DFT results

Formula	Symmetry	Functional	Electron effective mass [m_0]
Ca<sub>2</sub>Sr<sub>2</sub>SiGe	Imma, orthorhombic	r2SCAN	0.38
NaBi2NbO6	P21/c	r2SCAN	0.97